With HSE06, we obtain for the (100) surface of MgZn3O4 (I4/mmm) (8.5 Å film) a mean nearest-neighbor separation of 2.109 angstrom, a film thickness (nucleus to nucleus) of 6.445 angstrom and a minimum interatomic distance of 2.067 angstrom.
Calculations on a (100)-oriented ScIn₄N₅ surface (I4/m, no. 87) (10.9 Å slab) with r²SCAN yield a mean nearest-neighbor separation of 2.220 angstrom, a film thickness (nucleus to nucleus) of 10.31 angstrom and a minimum interatomic distance of 2.135 angstrom.
Calculations on a (111)-oriented RaF₂ surface (Fm-3m, no. 225) (11.0 Å slab) with HSE06 yield a mean nearest-neighbor separation of 2.732 angstrom, a film thickness (nucleus to nucleus) of 8.964 angstrom and a minimum interatomic distance of 2.727 angstrom.
Calculations on the (010) surface of Ba4SrAu (P21/m) (4.2 Å film) with r²SCAN yield a mean nearest-neighbor separation of 3.382 angstrom, a film thickness (nucleus to nucleus) of 4.184 angstrom and a minimum interatomic distance of 3.132 angstrom.
Calculations on a (110)-oriented Fe₄NiAl₅ surface (P4/mmm, no. 123) (6.1 Å slab) with PBEsol yield a mean nearest-neighbor separation of 2.435 angstrom, a film thickness (nucleus to nucleus) of 4.349 angstrom and a minimum interatomic distance of 2.396 angstrom.
With r²SCAN, we obtain for a (010)-oriented Mg₂La₃Au₃Sn surface (Amm2, no. 38) (19.6 Å slab) a mean nearest-neighbor separation of 2.960 angstrom, a film thickness (nucleus to nucleus) of 18.10 angstrom and a minimum interatomic distance of 2.787 angstrom.
With HSE06, we obtain for a (010)-oriented Cd₂Zn₃Se₂Te₃ surface (Cm, no. 8) (6.4 Å slab) a mean nearest-neighbor separation of 2.545 angstrom, a film thickness (nucleus to nucleus) of 4.753 angstrom and a minimum interatomic distance of 2.398 angstrom.
With r²SCAN, we obtain for a (100)-oriented SrPtAl₂Si surface (I4mm, no. 107) (10.5 Å slab) a mean nearest-neighbor separation of 2.643 angstrom, a film thickness (nucleus to nucleus) of 8.630 angstrom and a minimum interatomic distance of 2.472 angstrom.
With PBEsol, we obtain for a (110)-oriented slab of TiNbVIr (≈13 Å thick, Ir → Pt substitution at the outermost Ir sites) a mean nearest-neighbor separation of 2.602 angstrom, a thickness t measured between outermost atomic centres of 11.00 angstrom and a distance from a substituted site to the nearest host atom in the film of 2.635 angstrom.
Calculations on a (10-11)-oriented Ta₆V₇ surface (R-3m, no. 166) (12.8 Å slab) with r²SCAN yield a mean nearest-neighbor separation of 2.592 angstrom, a film thickness (nucleus to nucleus) of 12.06 angstrom and a minimum interatomic distance of 2.247 angstrom.
With r²SCAN, we obtain for a (10-10)-oriented Sr₂Cu₃Al₆ surface (P-62m, no. 189) (13.4 Å slab) a mean nearest-neighbor separation of 2.586 angstrom, a film thickness (nucleus to nucleus) of 11.29 angstrom and a minimum interatomic distance of 2.334 angstrom.
Calculations on the (0001) surface of Mg3Y2Au4 (P-3m1) (9.5 Å film) with r²SCAN yield a mean nearest-neighbor separation of 2.831 angstrom, a film thickness (nucleus to nucleus) of 8.428 angstrom and a minimum interatomic distance of 2.790 angstrom.
Calculations on a (010)-oriented Bi₃SbSe₆ surface (P2₁/m, no. 11) (6.1 Å slab) with PBEsol yield a mean nearest-neighbor separation of 2.673 angstrom, a film thickness (nucleus to nucleus) of 6.790 angstrom and a minimum interatomic distance of 2.558 angstrom.
Calculations on a (11-20)-oriented IrCo₂Pt surface (R-3m, no. 166) (13.2 Å slab) with r²SCAN yield a mean nearest-neighbor separation of 2.549 angstrom, a film thickness (nucleus to nucleus) of 12.08 angstrom and a minimum interatomic distance of 2.449 angstrom.
With r²SCAN, we obtain for a (101)-oriented Mo₂Ni surface (I4/mcm, no. 140) (7.4 Å slab) a mean nearest-neighbor separation of 2.427 angstrom, a film thickness (nucleus to nucleus) of 5.760 angstrom and a minimum interatomic distance of 2.410 angstrom.
With r²SCAN, we obtain for a (110)-oriented half-Heusler LiGaSi surface (16.4 Å slab) a mean nearest-neighbor separation of 2.492 angstrom, a film thickness (nucleus to nucleus) of 14.82 angstrom and a minimum interatomic distance of 2.430 angstrom.
Calculations on the (100) surface of Ta3Pd (Cmmm) (10.3 Å film) with r²SCAN yield a mean nearest-neighbor separation of 2.706 angstrom, a film thickness (nucleus to nucleus) of 8.761 angstrom and a minimum interatomic distance of 2.630 angstrom.
Calculations on a (101) film of Ag2Cu3 (about 8 Å thick, with In for the outermost Ag) with PBEsol yield a mean nearest-neighbor separation of 2.516 angstrom, a thickness t measured between outermost atomic centres of 7.181 angstrom and a distance from a substituted site to the nearest host atom in the film of 2.754 angstrom.
Calculations on the (11-20) surface of ScPdGa (P-6m2) (10.9 Å film) with r²SCAN yield a mean nearest-neighbor separation of 2.625 angstrom, a film thickness (nucleus to nucleus) of 9.106 angstrom and a minimum interatomic distance of 2.481 angstrom.
With PBEsol, we obtain for a (010)-oriented slab of Ca₂AlSi (~11 Å thick, indexed on the ordered crystal's axes, outermost Ca replaced by Sr) a mean nearest-neighbor separation of 2.801 angstrom, a thickness t measured between outermost atomic centres of 9.367 angstrom and a distance from a substituted site to the nearest host atom in the film of 3.050 angstrom.
Calculations on a free-standing 2D crystal of 4H-PbI₂ (P6₃mc, no. 186) (3 layers thick) with r2SCAN+D3(BJ) yield a mean nearest-neighbor separation of 3.243 angstrom, a thickness t measured between outermost atomic centres of 17.90 angstrom and an average layer spacing d_avg of 7.076 angstrom.
With r²SCAN, we obtain for a (110)-oriented Au₃Cu₂ surface (I4/mmm, no. 139) (6.0 Å slab) a mean nearest-neighbor separation of 2.646 angstrom, a film thickness (nucleus to nucleus) of 4.070 angstrom and a minimum interatomic distance of 2.618 angstrom.
With PBEsol, we obtain for a (001)-oriented slab of BaCaSn (≈10 Å thick, Ba → Mg substitution at the outermost Ba sites) a mean nearest-neighbor separation of 3.162 angstrom, a thickness t measured between outermost atomic centres of 6.525 angstrom and a distance from a substituted site to the nearest host atom in the film of 3.040 angstrom.
With HSE06, we obtain for a (100)-oriented Mg₂Zn₃S₅ surface (Imm2, no. 44) (3.9 Å slab) a mean nearest-neighbor separation of 2.279 angstrom, a film thickness (nucleus to nucleus) of 2.495 angstrom and a minimum interatomic distance of 2.252 angstrom.
With HSE06+D3, we obtain for a sheet of ZrPtSe4 (C2/m) (2 layers) a mean nearest-neighbor separation of 2.563 angstrom, a thickness t measured between outermost atomic centres of 9.776 angstrom and an average layer spacing d_avg of 6.330 angstrom.
With r²SCAN, we obtain for a (10-10)-oriented YbZnPb surface (P6₃mc, no. 186) (16.3 Å slab) a mean nearest-neighbor separation of 2.907 angstrom, a film thickness (nucleus to nucleus) of 15.40 angstrom and a minimum interatomic distance of 2.792 angstrom.
With r²SCAN, we obtain for a (110)-oriented TaMn₄Al₃ surface (P4/mmm, no. 123) (4.2 Å slab) a mean nearest-neighbor separation of 2.607 angstrom, a film thickness (nucleus to nucleus) of 2.869 angstrom and a minimum interatomic distance of 2.570 angstrom.
With PBEsol, we obtain for a (100)-oriented slab of CaCu₉Cd₂ (≈8 Å thick, Cd → Ag substitution at the outermost Cd sites) a mean nearest-neighbor separation of 2.502 angstrom, a thickness t measured between outermost atomic centres of 6.920 angstrom and a distance from a substituted site to the nearest host atom in the film of 2.701 angstrom.
With r²SCAN, we obtain for a (001)-oriented Au₆CuAl₂ surface (Fmmm, no. 69) (12.4 Å slab) a mean nearest-neighbor separation of 2.655 angstrom, a film thickness (nucleus to nucleus) of 10.38 angstrom and a minimum interatomic distance of 2.640 angstrom.
With r²SCAN, we obtain for the (110) surface of RuRhPt2Al4 (P4mm) (6.5 Å film) a mean nearest-neighbor separation of 2.537 angstrom, a film thickness (nucleus to nucleus) of 4.623 angstrom and a minimum interatomic distance of 2.449 angstrom.
Calculations on a (010)-oriented Ti₂Mo₂CN surface (Imm2, no. 44) (8.4 Å slab) with r²SCAN yield a mean nearest-neighbor separation of 2.035 angstrom, a film thickness (nucleus to nucleus) of 6.767 angstrom and a minimum interatomic distance of 1.970 angstrom.
Calculations on a (010)-oriented Ba₂CaAg₂S₄ surface (C2/m, no. 12) (8.1 Å slab) with HSE06 yield a mean nearest-neighbor separation of 2.624 angstrom, a film thickness (nucleus to nucleus) of 7.215 angstrom and a minimum interatomic distance of 2.359 angstrom.